| Formula | System | Theory | Remark | Electron binding energy of occupied level 16, numbered downward from the highest with degenerate levels taken together [eV] | Electron binding energy of occupied level 17, numbered downward from the highest with degenerate levels taken together [eV] | Electron binding energy of occupied level 18, numbered downward from the highest with degenerate levels taken together [eV] | Electron binding energy of occupied level 19, numbered downward from the highest with degenerate levels taken together [eV] | Electron binding energy of occupied level 20, numbered downward from the highest with degenerate levels taken together [eV] |
|---|---|---|---|---|---|---|---|---|
| gaseous Si(NH2)(NMe2)3 | name: aminotris(dimethylamino)silane | G0W0@ωB97X-D3(BJ)//ωB97X-D3(BJ) | not checked against measurements | 20.9 | 22.7 | 26.2 | 27.2 | 27.8 |